When an isolated Kr⁰–Kr⁰ atom pair (lowest electronic state found, classical scattering by the repulsive part of the potential, Kr striking Kr at rest, by laboratory energy) is calculated with scalar-relativistic r2SCAN (remark: this method missed its lab check on noble gases' repulsion below 80 eV), the −(1/N)(dE/dx)_n at E = 200 eV is 517 eV Å², the −(1/N)(dE/dx)_n at E = 600 eV is 887 eV Å², the −(1/N)(dE/dx)_n at E = 2000 eV is 1510 eV Å² and the −(1/N)(dE/dx)_n at E = 6000 eV is 2370 eV Å².